First-principles data

We ran optB88-vdW on HfZrSn [Pnma, No. 62] and found that its DOS near E_F (about ±0.4 eV) is 0.811 states/eV per atom.
We ran PBEsol on a (001)-oriented surface of InNiO3 [Pnma, No. 62] (thickness t = 10.2 Å) (remark: doubtful) and found that its surface energy σ is 1.33 J m-2.
We ran PBEsol on the (110) surface of Pd8Au2Te [C2/m] (7.8 Å film) and found that its work function φ is 4.95 eV.
We ran r2SCAN on Ni4AuIn [F-43m] (remark: not the ground state; doubtful) and found that its DOS near E_F (about ±0.4 eV) is 0.997 states/eV per atom.
When ordered GaAs0.4Sb0.6 [Cm, No. 8] is calculated with HSE06, the calculated band gap is 0.74 eV.
When a neutral Pt antisite on the Ag site in ZrPt6Ag [P4/mmm, No. 123] (32 atoms per supercell) is calculated with PBEsol, the DOS near E_F (about ±0.4 eV) is 0.806 states/eV per atom.
We ran PBEsol on MgCrF6 [P312] and found that its minimum optical phonon frequency ω_min at the Γ point (imaginary modes negative) is 139.4 cm⁻¹.
When BaSr4Ca8 [C2/m] is calculated with HISS, the calculated band gap is 0.00 eV.